First-principles data

formula  space group  theory  remark  ΔH_f [eV per atom]
BaSrHfZrO6  F-43m  GGA-PBE  doubtful: it includes the strain energy of another functional's geometry  -3.3